Calculations on Cr2MnRu (P4mm, no. 99) with r2SCAN yield a reflectance (λ = 450 nm) of 58 %, a reflectance (λ = 550 nm) of 57 %, a reflectance (λ = 633 nm) of 53 % and a reflectance (λ = 650 nm) of 53 %.